Relaxed structures from a DFT study of interstitial Hf at the 90° Shockley partial in Si (Fd-3m)

They can include metastable forms and reference structures, such as a clean host or a free molecule. Learned potentials proposed many of the starting structures, and made any amorphous part.

The defect in the dipole's cell (HfSi576, charge -2), relaxed in r2SCAN:
577
Lattice="18.8602 -18.9094 0.0129 21.0645 18.9094 -0.0214 0 0 15.3992" pbc="T T T"
Si 19.649 -16.15 0.018
Si 21.835 -15.349 0.019
Si 15.068 -13 0.02
Si 21.734 -12.994 0.014
Si 17.287 -12.205 0.02
Si 23.917 -12.166 0.011
Si 10.55 -9.888 0.034
Si 17.251 -9.842 0.015
Si 23.88 -9.827 0.006
Si 12.776 -9.065 0.006
Si 19.474 -9.053 0.012
Si 19.501 -6.694 0.011
Si 28.297 -5.963 0.01
Si 8.259 -5.886 0.015
Si 15.056 -5.904 0.008
Si 21.725 -5.9 0.006
Si 28.31 -3.631 -0.001
Si 34.753 -3.575 0.011
Si 8.188 -3.511 0.002
Si 15.16 -3.54 0.006
Si 21.83 -3.542 0.005
Si 3.679 -2.758 0.022
Si 17.427 -2.759 0.004
Si 17.743 -0.413 0.012
Si 1.099 0.399 0.032
Si 20.27 2.748 0.005
Si 34.041 2.701 0
Si 7.346 2.791 0.002
Si 13.754 2.889 0.016
Si 29.337 3.426 0.005
Si 22.514 3.549 0.005
Si 15.963 3.601 0.006
Si 36.237 3.551 -0.007
Si 29.367 5.824 0.019
Si 16.019 5.939 0.007
Si 22.624 5.906 0.004
Si 31.617 6.612 0.03
Si 18.229 6.714 0.002
Si 24.864 6.683 0.007
Si 24.894 9.048 0.004
Si 18.243 9.062 0.004
Si 13.842 9.835 0.019
Si 27.128 9.829 0.016
Si 20.453 9.853 -0.001
Si 13.807 12.171 0.047
Si 20.415 12.209 -0.003
Si 27.103 12.204 0.004
Si 15.991 12.986 0
Si 22.626 12.996 -0.003
Si 22.534 15.354 -0.006
Si 18.074 16.14 -0.005
Si 30.509 -2.922 0.07
Si 3.36 -0.397 0.082
Si 7.635 0.428 0.073
Si 31.007 -0.673 0.321
Si 13.355 0.606 0.262
Si 11.143 0.614 1.257
Si 33 -0.457 1.631
Si 11.718 -3.434 1.808
Si 10.586 2.867 1.759
Si 16.341 -16.151 1.923
Si 18.536 -15.345 1.943
Si 18.421 -12.99 1.942
Si 25.023 -12.958 1.923
Si 13.883 -12.288 1.946
Si 20.626 -12.198 1.938
Si 13.879 -9.887 1.937
Si 20.585 -9.843 1.934
Si 27.178 -9.816 1.904
Si 16.115 -9.076 1.943
Si 29.397 -9.088 1.922
Si 9.425 -9.05 1.949
Si 22.791 -9.042 1.933
Si 29.381 -6.767 1.926
Si 16.151 -6.699 1.943
Si 22.811 -6.692 1.93
Si 9.432 -6.646 1.934
Si 18.394 -5.912 1.936
Si 25.026 -5.912 1.921
Si 11.678 -5.833 1.873
Si 25.11 -3.561 1.923
Si 18.502 -3.55 1.938
Si 27.329 -2.804 1.944
Si 14.049 -2.708 1.909
Si 20.747 -2.749 1.927
Si 33.653 -2.731 1.914
Si 21.044 -0.399 1.911
Si 27.607 -0.448 1.907
Si 23.31 0.394 1.86
Si 37.732 0.405 1.889
Si 23.623 2.74 1.916
Si 4.081 2.761 1.936
Si 16.979 2.751 1.935
Si 32.762 3.273 1.949
Si 19.201 3.549 1.931
Si 25.911 3.494 1.911
Si 6.232 3.609 1.907
Si 12.721 3.727 1.921
Si 19.302 5.904 1.927
Si 25.987 5.866 1.92
Si 12.738 6.036 1.928
Si 14.953 6.741 1.931
Si 21.525 6.701 1.927
Si 8.342 6.77 1.861
Si 28.264 9.021 1.938
Si 14.949 9.071 1.938
Si 21.555 9.06 1.926
Si 23.78 9.848 1.926
Si 17.146 9.86 1.926
Si 17.101 12.207 1.921
Si 23.753 12.213 1.925
Si 19.299 12.994 1.921
Si 25.978 13.008 1.929
Si 19.203 15.345 1.91
Si 21.393 16.143 1.916
Si 21.098 18.503 1.922
Si 31.569 -5.978 2.002
Si 31.526 -3.646 2.042
Si 4.834 -3.535 1.952
Si 7.059 -2.707 1.96
Si 14.537 -0.382 2.006
Si 4.485 0.414 2.005
Si 16.751 0.398 1.958
Si 30.319 2.608 2.016
Si 32.714 5.729 1.965
Si 28.246 6.622 1.955
Si 6.798 -0.339 2.11
Si 29.871 0.229 2.133
Si 11.244 -0.347 3.464
Hf 32.019 1.023 3.632
Si 9.476 3.685 3.694
Si 26.079 -9.066 3.837
Si 26.074 -6.737 3.847
Si 12.784 -6.644 3.826
Si 34.768 -3.552 3.824
Si 21.824 -3.548 3.849
Si 24.048 -2.757 3.843
Si 10.66 -2.653 3.754
Si 24.282 -0.407 3.821
Si 36.711 -0.419 3.818
Si 26.501 0.369 3.788
Si 13.698 2.778 3.826
Si 22.524 3.545 3.841
Si 36.276 3.528 3.843
Si 22.632 5.906 3.845
Si 9.452 6.01 3.763
Si 18.212 6.694 3.849
Si 24.875 6.686 3.842
Si 11.646 6.776 3.849
Si 18.234 9.046 3.845
Si 24.91 9.06 3.845
Si 20.444 9.843 3.85
Si 20.407 12.199 3.846
Si 27.146 12.249 3.847
Si 15.999 13 3.84
Si 22.616 12.987 3.847
Si 22.515 15.344 3.843
Si 18.097 16.131 3.84
Si 19.651 -16.146 3.874
Si 21.837 -15.342 3.872
Si 15.065 -13.017 3.867
Si 21.732 -12.991 3.864
Si 17.288 -12.217 3.867
Si 23.924 -12.192 3.858
Si 10.539 -9.884 3.868
Si 17.251 -9.853 3.863
Si 23.88 -9.848 3.855
Si 19.474 -9.062 3.859
Si 12.765 -9.043 3.85
Si 19.502 -6.703 3.857
Si 28.289 -6.037 3.852
Si 15.04 -5.879 3.864
Si 21.723 -5.902 3.854
Si 8.32 -5.808 3.867
Si 28.301 -3.729 3.86
Si 15.118 -3.504 3.869
Si 8.313 -3.393 3.857
Si 3.653 -2.766 3.867
Si 17.404 -2.747 3.863
Si 3.337 -0.404 3.875
Si 17.723 -0.401 3.918
Si 1.104 0.404 3.855
Si 13.441 0.42 3.898
Si 19.984 0.398 3.866
Si 34.493 0.367 3.866
Si 20.279 2.748 3.851
Si 26.947 2.694 3.885
Si 7.303 2.893 3.858
Si 15.914 3.552 3.854
Si 29.352 5.809 3.908
Si 15.999 5.905 3.853
Si 31.595 6.62 3.87
Si 11.635 9.098 3.852
Si 13.851 9.833 3.866
Si 27.147 9.857 3.853
Si 13.826 12.161 3.887
Si 30.437 -2.869 4.001
Si 34.045 2.789 3.984
Si 29.272 3.395 3.968
Si 7.713 0.603 4.125
Si 29.852 -0.633 4.529
Si 9.917 0.605 5.125
Si 27.678 -0.577 5.558
Si 10.456 2.851 5.626
Si 11.709 -3.442 5.739
Si 8.358 6.752 5.713
Si 16.324 -16.157 5.812
Si 18.526 -15.353 5.805
Si 18.415 -12.996 5.797
Si 25.024 -12.942 5.796
Si 13.931 -12.215 5.792
Si 20.622 -12.204 5.791
Si 13.903 -9.84 5.775
Si 20.579 -9.848 5.787
Si 27.189 -9.823 5.757
Si 9.422 -9.054 5.794
Si 16.135 -9.055 5.785
Si 22.786 -9.051 5.779
Si 29.396 -9.06 5.789
Si 9.429 -6.653 5.788
Si 16.164 -6.689 5.779
Si 22.801 -6.703 5.78
Si 29.388 -6.736 5.796
Si 31.593 -5.987 5.829
Si 18.403 -5.91 5.78
Si 25.013 -5.928 5.772
Si 11.673 -5.84 5.764
Si 4.819 -3.552 5.782
Si 18.511 -3.553 5.777
Si 25.072 -3.588 5.775
Si 27.287 -2.872 5.765
Si 33.709 -2.782 5.768
Si 7.029 -2.71 5.772
Si 14.012 -2.702 5.817
Si 20.753 -2.75 5.775
Si 21.046 -0.403 5.784
Si 33.475 -0.423 5.788
Si 4.326 0.408 5.826
Si 16.592 0.405 5.842
Si 23.274 0.408 5.761
Si 37.751 0.404 5.76
Si 16.968 2.745 5.78
Si 4.085 2.773 5.785
Si 23.586 2.753 5.781
Si 19.199 3.543 5.773
Si 25.845 3.534 5.784
Si 6.242 3.632 5.801
Si 12.671 3.581 5.752
Si 32.838 3.561 5.85
Si 12.708 5.928 5.758
Si 19.301 5.902 5.773
Si 25.965 5.895 5.78
Si 32.758 5.919 5.816
Si 14.921 6.698 5.777
Si 21.527 6.692 5.771
Si 28.22 6.656 5.803
Si 14.934 9.041 5.786
Si 28.254 9.041 5.783
Si 21.555 9.052 5.772
Si 17.138 9.834 5.766
Si 23.781 9.836 5.772
Si 17.103 12.182 5.755
Si 23.748 12.2 5.769
Si 19.298 12.988 5.772
Si 25.97 12.993 5.77
Si 19.207 15.343 5.771
Si 21.399 16.145 5.771
Si 21.139 18.511 5.776
Si 31.573 -3.659 5.869
Si 6.534 -0.374 5.884
Si 14.274 -0.342 5.944
Si 30.603 2.699 5.895
Si 31.176 0.363 6.183
Si 9.82 -0.374 7.312
Si 26.703 0.348 7.542
Si 10.411 -2.684 7.597
Si 24.401 -0.403 7.637
Si 9.473 3.674 7.586
Si 9.444 5.998 7.639
Si 19.656 -16.148 7.73
Si 21.841 -15.344 7.725
Si 15.064 -12.997 7.724
Si 21.74 -12.987 7.716
Si 17.286 -12.204 7.721
Si 23.924 -12.156 7.712
Si 10.536 -9.851 7.733
Si 17.25 -9.84 7.715
Si 23.891 -9.814 7.706
Si 12.773 -9.056 7.703
Si 19.474 -9.053 7.712
Si 26.099 -9.031 7.681
Si 12.805 -6.673 7.677
Si 19.499 -6.694 7.71
Si 26.114 -6.689 7.695
Si 8.257 -5.884 7.713
Si 15.055 -5.9 7.706
Si 21.723 -5.899 7.705
Si 28.329 -5.923 7.715
Si 28.374 -3.575 7.721
Si 34.797 -3.628 7.68
Si 8.187 -3.511 7.701
Si 15.159 -3.537 7.705
Si 21.823 -3.541 7.704
Si 3.679 -2.759 7.723
Si 17.424 -2.757 7.702
Si 24.053 -2.745 7.694
Si 17.739 -0.411 7.71
Si 36.705 -0.409 7.679
Si 19.968 0.404 7.691
Si 34.487 0.384 7.694
Si 26.992 2.701 7.669
Si 7.348 2.79 7.702
Si 20.262 2.751 7.706
Si 13.756 2.888 7.714
Si 15.966 3.6 7.703
Si 22.504 3.551 7.706
Si 36.223 3.55 7.714
Si 29.347 5.839 7.723
Si 16.021 5.937 7.702
Si 22.619 5.907 7.703
Si 11.65 6.738 7.678
Si 18.23 6.716 7.698
Si 24.859 6.685 7.708
Si 31.585 6.667 7.73
Si 24.892 9.049 7.704
Si 11.64 9.061 7.684
Si 18.243 9.065 7.696
Si 13.847 9.825 7.714
Si 20.455 9.85 7.698
Si 27.127 9.829 7.711
Si 13.818 12.158 7.74
Si 20.417 12.205 7.697
Si 27.102 12.205 7.701
Si 16.011 12.946 7.684
Si 22.628 12.993 7.697
Si 22.533 15.351 7.697
Si 18.095 16.136 7.694
Si 30.593 -2.842 7.83
Si 3.37 -0.398 7.792
Si 1.115 0.401 7.753
Si 7.635 0.426 7.774
Si 34.005 2.721 7.753
Si 29.297 3.445 7.75
Si 13.358 0.605 7.961
Si 31.165 -0.611 8.377
Si 11.145 0.612 8.956
Si 33.33 -0.608 9.443
Si 11.719 -3.43 9.507
Si 10.588 2.864 9.458
Si 16.326 -16.148 9.647
Si 18.527 -15.345 9.649
Si 18.419 -12.989 9.643
Si 25.025 -12.958 9.622
Si 13.886 -12.256 9.646
Si 20.626 -12.197 9.638
Si 13.882 -9.865 9.635
Si 20.586 -9.841 9.633
Si 27.179 -9.818 9.602
Si 16.119 -9.065 9.642
Si 29.399 -9.097 9.619
Si 22.793 -9.039 9.632
Si 29.387 -6.777 9.623
Si 16.152 -6.691 9.641
Si 22.813 -6.688 9.628
Si 9.429 -6.634 9.637
Si 18.394 -5.908 9.635
Si 25.028 -5.904 9.618
Si 11.679 -5.828 9.572
Si 25.111 -3.552 9.617
Si 18.498 -3.546 9.637
Si 33.742 -2.899 9.631
Si 27.328 -2.781 9.641
Si 14.051 -2.705 9.609
Si 20.741 -2.746 9.625
Si 21.029 -0.396 9.614
Si 27.56 -0.421 9.559
Si 23.287 0.402 9.567
Si 37.715 0.401 9.621
Si 23.613 2.745 9.62
Si 4.088 2.76 9.638
Si 16.978 2.754 9.636
Si 25.899 3.502 9.62
Si 6.237 3.609 9.607
Si 19.2 3.552 9.635
Si 12.723 3.724 9.619
Si 32.708 5.806 9.638
Si 19.3 5.908 9.628
Si 25.981 5.875 9.625
Si 12.74 6.032 9.626
Si 14.956 6.734 9.628
Si 21.525 6.701 9.629
Si 8.343 6.769 9.559
Si 28.261 9.034 9.639
Si 14.953 9.061 9.634
Si 21.554 9.06 9.628
Si 23.78 9.848 9.629
Si 17.151 9.851 9.626
Si 17.109 12.194 9.625
Si 23.752 12.212 9.628
Si 19.303 12.99 9.623
Si 25.978 13.007 9.629
Si 19.203 15.34 9.619
Si 21.391 16.142 9.619
Si 21.086 18.502 9.631
Si 9.42 -9.031 9.656
Si 31.582 -6.017 9.7
Si 4.833 -3.537 9.653
Si 7.059 -2.71 9.661
Si 14.54 -0.38 9.707
Si 4.491 0.413 9.714
Si 16.754 0.4 9.661
Si 30.366 2.65 9.718
Si 32.714 3.391 9.653
Si 28.235 6.64 9.661
Si 31.566 -3.694 9.758
Si 6.802 -0.341 9.814
Si 29.752 0.349 9.939
Si 11.245 -0.347 11.164
Si 34.282 0.342 11.408
Si 9.478 3.682 11.393
Si 26.077 -9.069 11.534
Si 26.071 -6.741 11.542
Si 12.785 -6.638 11.527
Si 28.287 -6.043 11.541
Si 28.304 -3.736 11.541
Si 21.819 -3.547 11.544
Si 24.041 -2.753 11.535
Si 10.661 -2.653 11.456
Si 24.276 -0.4 11.519
Si 36.581 -0.412 11.496
Si 26.494 0.373 11.474
Si 33.986 2.703 11.539
Si 13.697 2.779 11.527
Si 22.524 3.545 11.549
Si 36.209 3.532 11.54
Si 9.452 6.006 11.461
Si 24.874 6.687 11.55
Si 11.645 6.769 11.547
Si 24.91 9.06 11.549
Si 22.614 12.987 11.55
Si 22.511 15.344 11.547
Si 18.096 16.146 11.543
Si 19.654 -16.148 11.571
Si 21.839 -15.343 11.57
Si 15.059 -13.013 11.563
Si 21.731 -12.993 11.563
Si 17.281 -12.215 11.565
Si 23.923 -12.194 11.556
Si 10.541 -9.869 11.571
Si 17.25 -9.852 11.561
Si 23.878 -9.85 11.553
Si 19.473 -9.061 11.557
Si 12.767 -9.034 11.552
Si 19.501 -6.702 11.555
Si 15.041 -5.875 11.565
Si 21.722 -5.901 11.551
Si 8.32 -5.807 11.573
Si 34.802 -3.61 11.584
Si 15.119 -3.5 11.57
Si 8.313 -3.392 11.56
Si 3.651 -2.768 11.568
Si 17.405 -2.745 11.565
Si 3.331 -0.407 11.577
Si 17.725 -0.399 11.624
Si 1.094 0.401 11.561
Si 13.442 0.42 11.599
Si 19.987 0.4 11.575
Si 20.279 2.75 11.556
Si 26.975 2.701 11.574
Si 7.305 2.891 11.557
Si 15.914 3.552 11.557
Si 29.349 5.833 11.608
Si 15.998 5.905 11.556
Si 22.63 5.906 11.551
Si 31.598 6.641 11.569
Si 18.211 6.695 11.554
Si 18.232 9.049 11.554
Si 11.634 9.089 11.551
Si 13.854 9.808 11.565
Si 20.443 9.842 11.553
Si 27.148 9.86 11.559
Si 13.834 12.128 11.588
Si 20.405 12.198 11.551
Si 27.145 12.251 11.55
Si 16.009 12.958 11.56
Si 30.444 -2.884 11.677
Si 29.303 3.441 11.66
Si 7.717 0.602 11.827
Si 29.867 -0.63 12.097
Si 9.92 0.606 12.826
Si 27.694 -0.616 13.207
Si 10.455 2.852 13.327
Si 11.71 -3.442 13.441
Si 27.263 -2.896 13.441
Si 33.417 -0.415 13.414
Si 37.676 0.391 13.437
Si 8.355 6.747 13.411
Si 16.308 -16.158 13.486
Si 18.514 -15.359 13.491
Si 18.408 -13.001 13.492
Si 25.021 -12.945 13.494
Si 13.933 -12.211 13.489
Si 20.616 -12.209 13.489
Si 20.574 -9.853 13.485
Si 13.904 -9.838 13.475
Si 27.184 -9.83 13.454
Si 9.428 -9.059 13.504
Si 16.137 -9.054 13.484
Si 22.781 -9.058 13.477
Si 29.39 -9.069 13.485
Si 9.433 -6.657 13.494
Si 16.166 -6.688 13.479
Si 22.794 -6.711 13.476
Si 29.378 -6.748 13.489
Si 31.588 -6.017 13.514
Si 18.405 -5.909 13.48
Si 25.004 -5.94 13.466
Si 11.675 -5.84 13.468
Si 31.557 -3.701 13.546
Si 4.819 -3.552 13.483
Si 18.515 -3.552 13.478
Si 25.054 -3.602 13.462
Si 33.676 -2.781 13.478
Si 7.029 -2.71 13.474
Si 14.013 -2.701 13.52
Si 20.758 -2.749 13.476
Si 21.062 -0.403 13.491
Si 4.327 0.408 13.522
Si 16.592 0.405 13.546
Si 23.297 0.406 13.474
Si 16.967 2.746 13.484
Si 30.631 2.684 13.54
Si 4.086 2.772 13.482
Si 23.605 2.752 13.482
Si 19.198 3.543 13.477
Si 25.875 3.527 13.485
Si 32.858 3.513 13.492
Si 6.242 3.629 13.499
Si 12.669 3.581 13.454
Si 12.707 5.928 13.46
Si 19.3 5.902 13.477
Si 25.975 5.892 13.483
Si 32.777 5.88 13.486
Si 14.92 6.697 13.482
Si 21.525 6.693 13.475
Si 28.227 6.664 13.509
Si 14.932 9.039 13.495
Si 28.257 9.046 13.49
Si 21.555 9.053 13.474
Si 17.136 9.833 13.481
Si 23.78 9.837 13.474
Si 17.1 12.18 13.486
Si 23.748 12.201 13.47
Si 19.293 12.993 13.474
Si 25.97 12.993 13.473
Si 19.199 15.349 13.475
Si 21.391 16.147 13.474
Si 21.089 18.51 13.463
Si 6.534 -0.374 13.583
Si 14.273 -0.341 13.647
Si 31.206 0.372 13.657
Si 9.82 -0.374 15.012
Si 26.786 0.32 15.243
Si 10.411 -2.684 15.298
Si 24.453 -0.413 15.341
Si 9.471 3.676 15.286
Si 9.442 6 15.339
Si 26.086 -9.05 15.38
Si 12.806 -6.679 15.38
Si 26.09 -6.716 15.392
Si 24.063 -2.751 15.394
Si 36.661 -0.412 15.385
Si 19.975 0.402 15.393
Si 34.434 0.368 15.36
Si 27.03 2.682 15.369
Si 11.648 6.743 15.379
Si 11.637 9.067 15.386
